Simulation summary

Formula	Symmetry	Method	Spin magnetisation [T]
Sc2Fe5C4	Fmmm	r²SCAN with spin–orbit coupling	0.38